First-principles data

Crystal  System  Functional  Remark  Result
the aqueous cleavage of the Si-O bond of Si(CH3)2F-OSiH3 (a cluster model of a low-k organosilicate) by water (helped by H3PO4)  3 further explicit waters, etchant at 1 mol/L, associative path  ωB97M-V/C-PCM//B3LYP-D4  this method missed its lab check  ΔG‡ at 25 °C (maximum rise in G from the reactants or any prior minimum) 92.8 kJ mol⁻¹; base-10 logarithm of the per-bond Eyring rate in s⁻¹ at 25 °C and an etchant concentration of 1 mol L⁻¹ -3.5
In-As bond breaking by HF(aq) in InAs modeled as an In(OH)₂(H₂O)-AsH₂ cluster  4 further explicit waters, etchant at 1 mol/L, a path on which the metal first binds the new group  r²SCAN-D4/SMD//B3LYP-D4  this method missed its lab check; the metal has fewer neighbors than in many solids, so may react far more easily than its film; the metal may hold too few waters; ωB97M-V's barriers on metals are below measured ones  Δ‡G at 25 °C (greatest increase from the reactants or any preceding local minimum, counting those off the path) 88.1 kJ mol⁻¹; base-10 logarithm of the per-bond Eyring rate in s⁻¹ at 25 °C and an etchant concentration of 1 mol L⁻¹ -2.6
the aqueous cleavage of the Si-O bond of Si(OH)2F-OSi(OH)3 (a cluster model of SiO2) by H3PO4  6 further explicit waters, etchant at 1 mol/L, associative path  ωB97M-V/SMD//B3LYP-D4  this method missed its lab check  ΔG‡ at 25 °C (maximum rise in G from the reactants or any prior minimum) 57.4 kJ mol⁻¹; base-10 logarithm of the per-bond Eyring rate in s⁻¹ at 25 °C and an etchant concentration of 1 mol L⁻¹ 2.7; Eyring log(k2/M⁻¹ s⁻¹) per bond at 25 °C and infinite dilution 2.7
Si(CH₂CH₂CF₃)(CH₃)₂-OSiH₃ (cluster model of a silylated oxide or low-k film) undergoing Si-O bond cleavage by HF in water  3 further explicit waters, etchant at 1 mol/L, associative path  LC-ωPBE-D3(BJ)/SMD//B3LYP-D4  this method missed its lab check  ΔG‡ at 25 °C (maximum rise in G from the reactants or any prior minimum) 111.5 kJ mol⁻¹; base-10 logarithm of the per-bond Eyring rate in s⁻¹ at 25 °C and an etchant concentration of 1 mol L⁻¹ -6.7
H₃PO₄-assisted hydrolysis of the Si-O bond in the Si(CH₂CH₂CF₃)(CH₃)₂-OSiH₃ cluster model of a silylated oxide or low-k film, in aqueous solution  3 further explicit waters, etchant at 1 mol/L, direct path with no adduct  LC-ωPBE-D3(BJ)/SMD//B3LYP-D4  this method missed its lab check  ΔG‡ at 25 °C (maximum rise in G from the reactants or any prior minimum) 104.2 kJ mol⁻¹; base-10 logarithm of the per-bond Eyring rate in s⁻¹ at 25 °C and an etchant concentration of 1 mol L⁻¹ -5.5
aqueous cleavage of the Si-N bond of Si(NHSiH₃)(NH₂)₂-NH₂ (a cluster model of silicon nitride) by the HO₂⁻ anion with its O-O bond intact  3 further explicit waters, etchant at 1 mol/L, associative path  ωB97M-V/C-PCM//B3LYP-D4  this method missed its lab check; ωB97M-V's Si-N barriers are far below those from measured etch rates  ΔG‡ at 25 °C (maximum rise in G from the reactants or any prior minimum) 44.7 kJ mol⁻¹; base-10 logarithm of the per-bond Eyring rate in s⁻¹ at 25 °C and an etchant concentration of 1 mol L⁻¹ 5.0
Si–N bond-breaking reaction between H₃PO₄ and Si(NH₂)₃-NH₂ (silicon nitride in the cluster approximation) under aqueous conditions  4 further explicit waters, etchant at 1 mol/L, a second alternative to the lowest path found, associative path  LC-ωPBE-D3(BJ)/SMD//B3LYP-D4  this method missed its lab check; ωB97M-V's Si-N barriers are far below those from measured etch rates  ΔG‡ at 25 °C (maximum rise in G from the reactants or any prior minimum) 56.7 kJ mol⁻¹
aqueous cleavage of the Si-Si bond of Si(OH)3-SiH2CH3 (a cluster model of carbon-doped silicon) by water  3 further explicit waters, in pure water, an alternative to the lowest path found, associative path  ωB97M-V/C-PCM//B3LYP-D4  this method missed its lab check  ΔG‡ at 25 °C (maximum rise in G from the reactants or any prior minimum) 130.9 kJ mol⁻¹
rupture of the Si–N linkage of Si(NH₂)(OH)₂-NH₂, a molecular model of silicon nitride, by F⁻ together with NH₄⁺ in aqueous medium  3 further explicit waters, etchant at 1 mol/L, its parts already together, an alternative to the lowest path found, associative path  r²SCAN-D4/SMD//B3LYP-D4  this method missed its lab check; ωB97M-V's Si-N barriers are far below those from measured etch rates  ΔG‡ at 25 °C (maximum rise in G from the reactants or any prior minimum) 38.2 kJ mol⁻¹
aqueous oxidation of the Si-H bond of Si(OSiH3)(SiH3)2-H (a cluster model of silicon's native oxide) by peracetic acid with HF  3 further explicit waters, etchant at 1 mol/L, its parts already together, multistep oxidation  ωB97M-V/C-PCM//B3LYP-D4  this method missed its lab check  ΔG‡ at 25 °C (maximum rise in G from the reactants or any prior minimum) 120.3 kJ mol⁻¹; log10 of the pseudo-first-order Eyring rate constant per bond in s⁻¹ at 25 °C and 1 mol/L preassociated etchant -8.3
aqueous oxidation of the Si-B bond of Si(OH)3-BH3⁻ (a cluster model of boron-doped silicon) by HO2⁻  3 further explicit waters, etchant at 1 mol/L, an alternative to the lowest path found, multistep oxidation  DLPNO-CCSD(T)/CBS//B3LYP-D4 plus ωB97M-V/SMD solvation  this method missed its lab check; continuum solvation is poor at so high a charge  ΔG‡ at 25 °C (maximum rise in G from the reactants or any prior minimum) 81.4 kJ mol⁻¹
aqueous oxidation of the Si-Si bond of Si(OH)3-SiH2BH3⁻ (a cluster model of boron-doped silicon) by H2O2  3 further explicit waters, etchant at 1 mol/L, one-step oxidation  PBE0-D3(BJ)/SMD//B3LYP-D4  this method missed its lab check  ΔG‡ at 25 °C (maximum rise in G from the reactants or any prior minimum) 107.7 kJ mol⁻¹; base-10 logarithm of the per-bond Eyring rate in s⁻¹ at 25 °C and an etchant concentration of 1 mol L⁻¹ -6.1